First-principles data

At the MS-B86bl level, HfTi2Zn3 intermetallic (P4/mmm) (remark: doubtful: it includes the strain energy of another functional's geometry) shows an enthalpy of formation of -0.22 eV/atom.
According to PET-OMat-S (machine-learned potential), SrPdNiGa5 (Imm2) has an enthalpy of formation of -0.47 eV/atom.
At the N12 level, copper cadmium indium selenide (Cu2CdIn2Se5) (Cm) (remark: doubtful: it includes the strain energy of another functional's geometry) shows an enthalpy of formation of -0.40 eV/atom.
According to rVV10, SrAs2S6 (P-31m) (remark: doubtful: it includes the strain energy of another functional's geometry) has an enthalpy of formation of -0.39 eV/atom.
At the DFT (LDA) level, MgZnCdHgTe4 (I-4) (remark: doubtful: it includes the strain energy of another functional's geometry) shows an enthalpy of formation of -0.43 eV/atom.
At the DFT-r2SCAN level, La2Rh2Au intermetallic (Cmmm) shows an enthalpy of formation of -0.80 eV/atom.
At the DFT-HSE06 level, strontium nickel tin germanide (Sr2Ni2SnGe3) (Cm) (remark: doubtful: it includes the strain energy of another functional's geometry) shows an enthalpy of formation of -0.50 eV/atom.
At the DFT-PBEsol level, Ca3Ni2Ga4 intermetallic (C2/m) shows an enthalpy of formation of -0.46 eV/atom.